First-principles data

When the (100) surface of α-Pt₂Si (7.9 Å slab) is calculated with GGA-PBEsol, the surface energy is 1.85 J/m². When the (010) surface of orthorhombic Cu₂GeSe₃ (17.8 Å slab) is calculated with GGA-PBE, the surface energy is 0.23 J/m². We ran GGA-PBEsol on the (010) surface of TiSi [Cmmm] (6.3 Å film) (remark: doubtful: it includes the strain energy of another functional's geometry) and found that its surface energy is 1.35 J/m². When the (010) surface of WMn2B4 [Immm] (6.2 Å film) is calculated with r²SCAN (remark: doubtful: it includes the strain energy of another functional's geometry), the surface energy is 3.02 J/m². When the (100) surface of Fe2Ni3 [C2/m] (3.6 Å film) is calculated with GGA-PBEsol, the surface energy is 2.61 J/m². When the (010) surface of MgSnO₂ [P2₁/m, No. 11] (5.3 Å slab) is calculated with AM05 (remark: doubtful: it includes the strain energy of another functional's geometry), the surface energy is 0.85 J/m². We ran GGA-PBEsol on the (110) surface of zinc-blende AlP [F-43m] (17.5 Å film) (remark: doubtful: it includes the strain energy of another functional's geometry) and found that its surface energy is 0.99 J/m². We ran LDA on the (001) surface of Ag [Fm-3m] (12.4 Å film) (remark: doubtful: it includes the strain energy of another functional's geometry) and found that its surface energy is 1.23 J/m². Experimentally, Ag (Fm-3m) has a mean surface energy of 1.14 J/m². When the (110) surface of NbAs [I4₁md, No. 109] (7.3 Å slab) is calculated with GGA-PBEsol, the surface energy is 2.16 J/m². We ran vdW-DF-cx on the (010) surface of Al3InN4 [Cm] (4.8 Å film) (remark: doubtful: it includes the strain energy of another functional's geometry) and found that its surface energy is 2.35 J/m². When the (111) surface of La₃Mg [Pm-3m, No. 221] (11.6 Å slab) is calculated with optB88-vdW (remark: doubtful: it includes the strain energy of another functional's geometry), the surface energy is 0.97 J/m². We ran LAK on the (11-20) surface of CsRbClI [R3m] (10.2 Å film) (remark: doubtful: it includes the strain energy of another functional's geometry) and found that its surface energy is 0.22 J/m².